Computed values

Within SCAN+rVV10, a Sb(Sn) center in rhombohedral YScPd4Sn2 (space group R-3m, No. 166) (1 out of 8) (remark: doubtful: it includes the strain energy of another functional's geometry) is found to have a substitution energy of -0.03 eV.
Within GGA-PBEsol, a Ca(Y) center (next to 12 Ir, 1 Y and 3 Zr) in monoclinic Y3ZrIr8 (space group Cm, No. 8) (1 out of 9) is found to have an a-axis lattice constant of 9.130 Å, a b of 5.271 Å, a cell length c of 9.128 Å, a mean distance between the dopant and its 16 nearest neighbours of 3.109 Å and a relative change in mean atomic volume of -0.071 %.
A N(O) center (2-fold site) in orthorhombic Li2SO4 (space group Cmcm, No. 63) (1 out of 24) was studied in HSE06, where its a-axis lattice constant equals 5.603 Å, its b equals 8.125 Å, its cell length c equals 6.117 Å, its mean dopant–nearest-neighbour distance equals 1.569 Å and its relative change in mean atomic volume equals 1.089 %.
monoclinic TaIrO4(0 0 1) (space group C2/m, No. 12) (12.7-Å-thick slab) was studied in r²SCAN, where its ionization potential equals 4.36 eV.
Within PET-MAD-S 1.6 (machine-learned potential), cubic BaMg3(1 1 0) (space group Fm-3m, No. 225) (5.5-Å-thick slab) is found to have a γ_surf of 0.38 J/m^2.
cubic Ba2EuReO6(1 1 0) (space group Fm-3m, No. 225) (6.0-Å-thick slab) was studied in r²SCAN (remark: not the ground state; doubtful: it includes the strain energy of another functional's geometry), where its γ_surf equals 0.95 J/m^2.
A Ge(Al)^× center in tetragonal Ca2Zn4AlGe3 (space group P-4m2, No. 115) (40 atoms per supercell) was studied in GGA-PBEsol, where its mean density of states in a window of roughly ±0.4 eV centred on EF equals 0.192 states/eV per atom.
Within r²SCAN, a V(Sb)^× center (9-fold site) in orthorhombic K2NaInSb2 (space group Cmce, No. 64) (24 atoms per supercell) is found to have an average outward relaxation of the first-neighbor shell around the defect of 0.004 Å and a greatest distance moved by any host atom of 0.303 Å.
Within r²SCAN, Ge substituting for P (site 2 of 2) in GaAl5P3Sb3 (space group Pmm2) (1 in 6) is found to have a substitution energy of 1.87 eV.
Within optB88-vdW, a Se(S) center (4-fold site) in rhombohedral Rh3S8 (space group R-3, No. 148) (1 out of 24) is found to have a substitution energy of 0.58 eV.
Within SOGGA, tetragonal Ru3RhAl4(1 1 0) (space group P4/mmm, No. 123) (4.2-Å-thick slab) is found to have a mean density of states in a window of roughly ±0.2 eV centred on EF of 1.286 states/eV per atom.
orthorhombic Ca2MgSe3(1 0 0) (space group Immm, No. 71) (6.1-Å-thick slab) was studied in HISS, where its ionization potential equals 4.82 eV.
monoclinic VMo2 (space group P21/m, No. 11) was studied in r2SCAN+SOC, where its calculated bandgap equals 0.00 eV.
Within rev-vdW-DF2, a V(Mg)^× center (6-fold site) in triclinic Mg2SiGeO6 (space group P1, No. 1) (30-atom supercell, referenced to the pure elements) (remark: doubtful: it includes the strain energy of another functional's geometry) is found to have a ΔEf of 4.80 eV.
cubic AuAg3In8(1 1 1) (space group Pm-3m, No. 221) (7.6-Å-thick slab) was studied in HSE06 (remark: doubtful), where its mean density of states in a window of roughly ±0.2 eV centred on EF equals 0.234 states/eV per atom.
A Hg(In) center in orthorhombic MgAg2InF7 (space group Imma, No. 74) (1 out of 4) was studied in BEEF-vdW (remark: doubtful: it includes the strain energy of another functional's geometry), where its substitution energy equals 4.97 eV.